zinc-blende AlP [F-43m], B on P's site, charge -2, no free-carrier scattering, 1e20 defects/cm³ | r2SCAN + T-matrix and Boltzmann transport (remark: this method missed its lab check on dopants that give free carriers; the defect's scattering is probably a little low) | lattice contribution to thermal conductivity at 300 K including boundary scattering with Lb = 20 nm 12.7 W m⁻¹ K⁻¹ | lattice contribution to thermal conductivity at 300 K including boundary scattering with Lb = 100 nm 29.7 W m⁻¹ K⁻¹ | lattice contribution to thermal conductivity at 300 K including boundary scattering with Lb = 1000 nm 57.1 W m⁻¹ K⁻¹
amorphous SiO2 surface with 4.1 OH nm⁻², etch step (*O)3Si(OH) + FNO(g) → (*O)3SiF + OH(NO)(g) (FNO replacing OH), initial d(Si–O) = 1.59, 1.61, 1.64, 1.65 Å at one Si site, 1.45 nm² supercell | rev-vdW-DF2//r2SCAN+rVV10 (remark: not checked against measurements; one patch of a glass that a learned potential made; one site of one small amorphous model; the surface is metastable, as it has a lower form) | adsorption energy E_ads prior to reaction, with negative values for exothermic adsorption -0.49 eV | energy of the separated products relative to the separated reactants -0.47 eV | energy of the adsorbed product state with respect to the separated reactants -0.58 eV | energy change on desorption of the gaseous product 0.11 eV
gallium zinc oxide (amorphous, 1 Ga per 5 Zn), O atom (bonded to 1 Ga and 3 Zn; 2.94 Å from the defect) at interstitial H (charge +1; as a hydroxyl; nearest metals Ga at 2.3 Å, Zn at 2.6 Å, Ga at 2.7 Å, Zn at 2.9 Å and Zn at 3.1 Å) | LAK on r2SCAN geometries (remark: such values missed their lab check; a learned potential made the glass) | NQCC C_Q for ¹⁷O -3.31 MHz
clean TiN (100) facet, reaction Si(nPr)Cl3 → SiC3H7Cl2* + Cl* (Si(nPr)Cl3 = trichloro(propyl)silane), surface cell area 1.16 nm², p = 10 Pa | transition-state theory on r2SCAN+rVV10 (remark: this method missed its lab check on sticking probabilities; its electronic state is in doubt; with estimated vibrations) | activation energy of the reaction from the adsorbed state, from the local Arrhenius slope at 250 °C 1.36 eV | log10(A / s⁻¹) for the reaction from the adsorbed state at 250 °C 13.0 | log10(k/s⁻¹) from the adsorbed state at 250 °C -0.1 | log10 of the backward rate constant (s⁻¹) at 250 °C -7.4 | log10 of the reactive sticking probability at 250 °C -1.4